compound	case	functional	remark	core-level Cu 2p3/2 binding energy (from the Fermi level, calibrated to one measured line) [eV]	core-level Cu 2p3/2 binding-energy shift (relative to the substrate's own line) [eV]
bare Cu(111) surface	surface Cu atom (bonded to 9 Cu, and to N of the adsorbate; 0.1 Å above the adsorbate-free surface's top heavy atom; one of 2 alike) beside the adsorbed product of the step NH3 → NH2* + H* (NH3 dissociates at a bond to H), θ = 1.14 nm⁻²	PBEsol ΔSCF on r²SCAN+rVV10 geometries	the product may have lower forms	932.52	-0.29